Computed values

| crystal | system | functional | remark | core-level Mo 3d5/2 binding energy (from the Fermi level, calibrated to one measured line) [eV] | core-level Mo 3d5/2 binding-energy shift (relative to the substrate's own line) [eV] |
|---|---|---|---|---|---|
| clean Mo(110) surface | surface Mo atom (bonded to H and 10 Mo, and to Si of the adsorbate; 0.1 Å above the adsorbate-free surface's top heavy atom; one of 2 alike) beside reacted SiH2I2 (split into Si (on Mo), 2 × H (on Mo) and 2 × I (on Mo)), coverage = 0.89/nm2 | PBEsol ΔSCF on r2SCAN+rVV10 geometries | its lab check passed, but had no case like this; other products may be lower | 227.74 | -0.15 |